Computed values

According to r2SCAN, CaIr2O6 in P-31m (remark: doubtful) has an E_form of -1.39 eV atom⁻¹.

At the LDA level, Hf2InN in R3m shows an E_form of -1.29 eV atom⁻¹.

At the HSE06 level, CaP2Ru2Sr in Imma shows an E_form of -0.97 eV atom⁻¹.

At the r2SCAN level, BeMg3S4 in P-43m shows an E_form of -1.50 eV atom⁻¹.

According to r2SCAN, PtSnTe4 in Imma has an E_form of -0.27 eV atom⁻¹.

At the r2SCAN level, C6Hf2NbTa3 in P3m1 shows an E_form of -0.89 eV atom⁻¹.

According to MACE-MPA-0+D3(BJ) (machine-learned potential), K3O4Sr2Tl in Cm has an E_form of -1.88 eV atom⁻¹.

According to r2SCAN, CaO4Sr3 in P-43m has an E_form of -2.81 eV atom⁻¹.

According to r²SCAN+SOC, BiClS2Sr in C2/m (remark: doubtful: it includes the strain energy of another functional's geometry) has an E_form of -1.47 eV atom⁻¹.

According to SG4, AlLiTe2 in I4/mcm has an E_form of -0.55 eV atom⁻¹.

At the r²SCAN+rVV10 level, Ni2In-type Co2Ge (remark: doubtful: a missing or small moment may come from starting with too little spin, or none) shows an E_form of 0.08 eV atom⁻¹.

At the PET-OMat-S (machine-learned potential) level, Ag2CoPt3Sc2 in Fmmm shows an E_form of -0.60 eV atom⁻¹.

At the AM05 level, ZrTiNbN3 in Imm2 (remark: doubtful: it includes the strain energy of another functional's geometry) shows an E_form of -1.81 eV atom⁻¹.

At the r2SCAN level, Al6MoNb in Cmmm shows an E_form of -0.39 eV atom⁻¹.

At the PBEsol level, K2PRb in Fm-3m shows an E_form of -0.17 eV atom⁻¹.

At the vdW-DF-C09 level, Ga2Pd3 in I4/mmm (remark: doubtful: it includes the strain energy of another functional's geometry) shows an E_form of -0.56 eV atom⁻¹.